r2SCAN predicts that RhDyGe (space group Pnma, No. 62) has an elastic stiffness constant C11 of 205 GPa, an elastic stiffness constant C12 of 73.3 GPa, an elastic stiffness constant C13 of 92.4 GPa, an elastic stiffness constant C22 of 216 GPa, an elastic stiffness constant C23 of 118 GPa and an elastic stiffness constant C33 of 179 GPa.
r2SCAN gives SrPtZn4 (space group P-6m2) an elastic stiffness constant C11 of 102 GPa, an elastic stiffness constant C12 of 61.0 GPa, an elastic stiffness constant C13 of 66.2 GPa, an elastic stiffness constant C33 of 154 GPa and an elastic stiffness constant C44 of 33.9 GPa.
r2SCAN predicts that PrAuIn (space group P-62m) has an elastic stiffness constant C11 of 124 GPa, an elastic stiffness constant C12 of 42.1 GPa, an elastic stiffness constant C13 of 79.3 GPa, an elastic stiffness constant C33 of 99.7 GPa and an elastic stiffness constant C44 of 47.0 GPa.
r2SCAN predicts that La3Pt8Au (space group R3m) has an elastic stiffness constant C11 of 241 GPa, an elastic stiffness constant C12 of 118 GPa, an elastic stiffness constant C13 of 103 GPa, an elastic stiffness constant C33 of 244 GPa, an elastic stiffness constant C44 of 48.2 GPa and an elastic stiffness constant C14 of -8.7 GPa.
r2SCAN predicts that NZP (NaZr2P3O12) has an elastic stiffness constant C11 of 189 GPa, an elastic stiffness constant C12 of 85.9 GPa, an elastic stiffness constant C13 of 57.8 GPa, an elastic stiffness constant C33 of 111 GPa, an elastic stiffness constant C44 of 54.6 GPa and an elastic stiffness constant C14 of -9.1 GPa.
r²SCAN+rVV10 predicts that C16H30CrO4P2 (space group P-1, No. 2) has an elastic stiffness constant C24 of -1.3 GPa, an elastic stiffness constant C25 of -0.2 GPa, an elastic stiffness constant C26 of -0.8 GPa, an elastic stiffness constant C34 of -1.3 GPa, an elastic stiffness constant C35 of 4.4 GPa and an elastic stiffness constant C36 of 4.2 GPa.
r²SCAN+rVV10 gives La2CaTe3 (space group P-3m1, No. 164) an elastic stiffness constant C11 of 83.7 GPa, an elastic stiffness constant C12 of 28.3 GPa, an elastic stiffness constant C13 of 42.8 GPa, an elastic stiffness constant C33 of 72.7 GPa, an elastic stiffness constant C44 of 43.7 GPa and an elastic stiffness constant C14 of 19.9 GPa.
r2SCAN predicts that WZnCa2N4 (space group Pmn21, No. 31) (remark: elastically unstable) has an elastic stiffness constant C11 of 164 GPa, an elastic stiffness constant C12 of 73.5 GPa, an elastic stiffness constant C13 of 72.9 GPa, an elastic stiffness constant C22 of 171 GPa, an elastic stiffness constant C23 of 99.8 GPa and an elastic stiffness constant C33 of 135 GPa.
r²SCAN+rVV10 predicts that MnAu2(CN)8·8H2O (space group P-1) has an elastic stiffness constant C24 of 2.4 GPa, an elastic stiffness constant C25 of -1.4 GPa, an elastic stiffness constant C26 of 1.8 GPa, an elastic stiffness constant C34 of 0.0 GPa, an elastic stiffness constant C35 of 13.2 GPa and an elastic stiffness constant C36 of -0.7 GPa.
r2SCAN predicts that BaBiO4B (space group C2/m, No. 12) has an elastic stiffness constant C46 of 5.7 GPa.
r2SCAN predicts that Ga3Ir4Co (space group I4/mmm, No. 139) has an elastic stiffness constant C11 of 401 GPa, an elastic stiffness constant C12 of 157 GPa, an elastic stiffness constant C13 of 191 GPa, an elastic stiffness constant C33 of 366 GPa, an elastic stiffness constant C44 of 120 GPa and an elastic stiffness constant C66 of 83.7 GPa.
r2SCAN predicts that Ag2CuZnF6 (space group P21/c) has an elastic stiffness constant C44 of 24.0 GPa, an elastic stiffness constant C55 of 23.3 GPa, an elastic stiffness constant C66 of 30.8 GPa, an elastic stiffness constant C15 of -8.1 GPa, an elastic stiffness constant C25 of -1.4 GPa and an elastic stiffness constant C35 of 0.9 GPa.
r2SCAN predicts that t-CPPD (Ca2P2O7·2H2O) has an elastic stiffness constant C44 of 29.8 GPa, an elastic stiffness constant C55 of 24.2 GPa, an elastic stiffness constant C66 of 32.9 GPa, an elastic stiffness constant C14 of 2.9 GPa, an elastic stiffness constant C15 of 1.7 GPa and an elastic stiffness constant C16 of 3.7 GPa.
r2SCAN gives AlIrHf (space group Cmcm, No. 63) an elastic stiffness constant C11 of 317 GPa, an elastic stiffness constant C12 of 169 GPa, an elastic stiffness constant C13 of 116 GPa, an elastic stiffness constant C22 of 226 GPa, an elastic stiffness constant C23 of 134 GPa and an elastic stiffness constant C33 of 329 GPa.
r2SCAN gives AgZn2GaSe4 (space group Pm) an elastic stiffness constant C44 of 17.1 GPa, an elastic stiffness constant C55 of 17.6 GPa, an elastic stiffness constant C66 of 17.3 GPa, an elastic stiffness constant C15 of 1.2 GPa, an elastic stiffness constant C25 of 0.0 GPa and an elastic stiffness constant C35 of 1.4 GPa.
r2SCAN gives AlCo4Mn2Ge (space group R-3m, No. 166) an elastic stiffness constant C11 of 387 GPa, an elastic stiffness constant C12 of 127 GPa, an elastic stiffness constant C13 of 97.0 GPa, an elastic stiffness constant C33 of 420 GPa, an elastic stiffness constant C44 of 100 GPa and an elastic stiffness constant C14 of -40.4 GPa.